DFT results

With r2SCAN, we obtain for the point defect Ga_Ge (next to 4 Au and 4 Hf) in ordered Hf0.5Zr0.5AuGe2 (P4mm, #99) (site fraction 1/16) a lattice constant a of 3.915 Å, a lattice constant c of 9.380 Å, a mean distance from the doped site to its 8 nearest neighbours of 2.804 Å and a change in volume per atom of -0.005 %.
Calculations on the point defect Au_V in CsCl-type VRu (site fraction 1/16) with r2SCAN-L (remark: doubtful: it includes the strain energy of another functional's geometry) yield a substitution energy of 0.5 eV.
With v2-sregTM, we obtain for Al substituting for Ni (site 1 of 3) in CoNi7 (P-6m2) (1 in 21) a density of states within about 0.4 eV of the Fermi level of 1.300 states/eV per atom, a spin polarisation near the Fermi level of -70.05 %, a net spin moment of the cell of 17.14 μB and a largest spin moment on one atom of 1.850 μB.
Calculations on ordered Mg0.5Cd0.5SnAs2 (I-4, #82) with r2SCAN yield a lattice constant a of 6.117 Å and a lattice constant c of 11.96 Å.